## SrIrCuAl5 (space group Imm2)
r2SCAN meta-GGA results
calculated band gap: 0.00 eV